First-principles data

We ran DFT (PBEsol) on the band of the symmetric Si-C stretch of CH3 bonded to Si (mixed with the Al-O stretch of O bonded to three Al and Si; one mode per cell) at the reacting site after the step SiMe3(NMe2) → SiMe3* + NMe2* on bare α-Al2O3(0001) (1.4 nm² cell) (remark: such values missed their lab check in r2SCAN+rVV10; other bonds also changed, which the equation doesn't show; the product may have lower forms) and found that its vibrational frequency in the harmonic approximation is 643 1/cm.

When the band of the bend of OH bonded to La (one mode per cell) at the reacting site before the step La-O-H* + Hf(NMe2)4 → La-O-Hf(NMe2)3* + HNMe2 (earlier: LaCp3 binds at O-H and loses Cp as CpH, then H2O replaces the grafted group's Cp with OH, releasing CpH (twice)) on alpha-cristobalite SiO2 (101) surface carrying 4.9 × 10¹⁴ single silanols/cm² (1.6 nm² per periodic cell) is calculated with r2SCAN+rVV10 (remark: not checked against measurements; other bonds also changed, which the equation doesn't show; less sure, as it couples to atoms that were held), the infrared intensity per cell for polarization perpendicular to the surface is 7.4 km/mol.